First-principles data

Calculations on a hexagonal WC(10-10)/tetragonal SnO2(110) Schottky contact with r2SCAN+rVV10 with HSE06 band edges (remark: this method failed a lab check: a barrier's change between two metals on one substrate) yield an electron barrier of 0.137 eV and a hole barrier of 2.72 eV.
Calculations on an AlB2-type ThNi2(10-11)/orthorhombic AlGaN2(010) [wurtzite (10-10)] Schottky contact with r2SCAN+rVV10 with HSE06 band edges (remark: this method failed a lab check: a barrier's change between two metals on one substrate) yield an electron barrier of 1.95 eV and a hole barrier of 2.44 eV.
Calculations on a face-centered cubic Ag(111)/β-PbF2(111) Schottky contact, fit 3 with r2SCAN+rVV10 with HSE06 band edges (remark: this method failed a lab check: a barrier's change between two metals on one substrate) yield an electron barrier of 2.00 eV and a hole barrier of 3.42 eV.
With r2SCAN+rVV10 with HSE06 band edges, we obtain for a trigonal Sc2C(10-10)/hexagonal AlN(11-20) Schottky contact, fit 2 (remark: this method failed a lab check: a barrier's change between two metals on one substrate) an electron barrier of 2.32 eV and a hole barrier of 3.32 eV.